Simulation summary

formula & case & theory & remark & ΔE$_{rxn}$ (species adsorbed separately) [eV] \\
\hline
the reaction Ru(Me-amd)2* + H* → Ru(Me-amd)* + HMe-amd* on Al-terminated RuAl(100) & HMe-amd: N,N'-dimethylacetamidine, Me-amd: N,N'-dimethylacetamidinate & r²SCAN+rVV10//rev-vdW-DF2 & this method puts whole depositions too far uphill & 0.76 \\
bond scission of adsorbed Al(C2H5)Cl2 that gives AlCl2* and C2H5* on the Al-terminated (110) surface of Al3Ta & - & rev-vdW-DF2 & this method puts whole depositions too far uphill & 0.60 \\